First-principles data

[vdW-DF2] Ni3Pd3Sn2 [P21/m, monoclinic]: theoretical Eg = 0.00 eV